Calculated properties

InGaZnO4 (R3m) with H on 2.78% of the O sites (1.4×10²¹ cm⁻³), crystal with Ga and Zn in separate layers, periodic array of neutral dopants, site beside 1 Ga and 3 Zn, at the undoped r2SCAN lattice, site symmetry m, no spin-orbit coupling | LAK on r²SCAN geometries (remark: not checked against measurements) | E_F − E_C: 1.098 eV